{"formula": "B diffusion step at the interface between Si(001) and SiO₂ (model B, +7.0% strain, Si²⁺→N→Ge pathway across site 32, N in place of O, Ge in place of Si⁴⁺, Si-O-Si 168°)", "xc": "HSE06 (CP2K, on relaxed structures)", "energy change in the hop [eV]": -0.392, "migration barrier [eV]": 2.10}
{"formula": "Sb hopping along Si³⁺-Si³⁺-O at a Si(001)/SiO2 interface, model B (entry 2: Si-Si 2.26 Å, Si-O-Si 125°)", "xc": "r2SCAN (CP2K, on a learned potential's structure)", "energy change in the hop [eV]": 0.559, "migration barrier [eV]": 0.559}
{"formula": "Ga hopping along O-Si⁴⁺-O at a Si(001)/SiO2 interface, model A (around 20: Si-O-Si 144° and 132°)", "xc": "PET-MAD (a learned potential)", "energy change in the hop [eV]": -0.614, "migration barrier [eV]": 0.112}
{"formula": "N hopping along O-Si⁴⁺-O at a Si(111)/SiO2 interface, model A (around 1: Si-O-Si 117° and 117°)", "xc": "HSE06 (CP2K, on relaxed structures, arrangements: 3, mesh: 1)", "energy change in the hop [eV]": -0.640, "migration barrier [eV]": 1.73}
{"formula": "Se migration along Si⁴⁺–O–Al (Al substituting for Si⁴⁺) in amorphous SiO₂ (model B, across site 2, Si–O–Si angle 117°)", "xc": "r2SCAN (VASP, on a learned potential's structure)", "energy change in the hop [eV]": -0.865, "migration barrier [eV]": 0.15}
{"formula": "Si migration along the Si⁰–Si²⁺–O path at the Si(001)/SiO₂ interface (model A, entry 3, Si–Si = 2.40 Å, ∠Si–O–Si = 126°)", "xc": "PET-MAD (a learned potential)", "energy change in the hop [eV]": -0.514, "migration barrier [eV]": 0.121}
{"formula": "Pd diffusion hop along the S_O–Si⁴⁺–S_O path in a-SiO₂ (model A, around site 30, ∠Si–O–Si = 127° and 132°)", "xc": "PET-MAD (a learned potential, repeats: 2x2x1)", "energy change in the hop [eV]": 0.0444, "migration barrier [eV]": 0.193}
{"formula": "phosphorus defect of charge +1 moving along an O-Si⁴⁺-O unit in the amorphous SiO₂ network (structure A, around site 5, 119° and 156° Si-O-Si bridges)", "xc": "PET-MAD (a learned potential)", "energy change in the hop [eV]": 0.747, "migration barrier [eV]": 1.81}
{"formula": "diffusion jump of B across Si(III)–O–Ge unit 5 (Ge in place of Si(IV), Si–O–Si angle of 137°) at the interface of SiO₂ with (001)-oriented silicon in model B", "xc": "r2SCAN (VASP, relaxed, arrangements: 3)", "energy change in the hop [eV]": -1.99, "migration barrier [eV]": 0}
{"formula": "elementary diffusion step of carbon along O–Si(IV)–O at the SiO₂/Si(001) interface with +4.5% applied strain (model A, around site 31, Si–O–Si bridge angles 161° and 148°)", "xc": "HSE06 (CP2K, on a learned potential's structure)", "energy change in the hop [eV]": -1.20, "migration barrier [eV]": 1.60}
{"formula": "O jump along Si(0)-Si(2+)-O in SiO₂/Si(001) interface model B (entry 32, Si-Si distance 2.38 Å, Si-O-Si angle 143°) at a strain of +4.0%", "xc": "PET-MAD (a learned potential)", "energy change in the hop [eV]": 5.22, "migration barrier [eV]": 5.32}
{"formula": "Ga diffusion via the O-Y-O path around site 2 in SiO₂/Si(110) interface model C at a strain of +4.2% (Y on a Si⁴⁺ site, Si-O-Si bond angles of 123° and 140°)", "xc": "HSE06 hybrid DFT", "energy change in the hop [eV]": 0.233, "migration barrier [eV]": 0.292}